Calculated properties

1. an uncharged 180° domain wall in an SnS-type monolayer of GeS, at -2% strain along the armchair axis with the other axis held, started between two rows, two walls per 10 cells: GGA-PBEsol (remark: not checked against measurements; the wall may be at a saddle, and functionals differ widely) wall energy (negative if stripes are preferred) 46.40 meV/Å, wall width (from the steepest gradient between rows) 7.1 Å, peak polar displacement between the walls as a share of the uniform layer's 0.96
2. an uncharged 180° domain wall in an SnS-type monolayer of Sn2SSe (Sn and S above, Sn and Se below), started between two rows, two walls per 6 cells: LDA (remark: not checked against measurements; the wall may be at a saddle, and functionals differ widely) wall energy (negative if stripes are preferred) 7.63 meV/Å, peak polar displacement between the walls as a share of the uniform layer's 0.52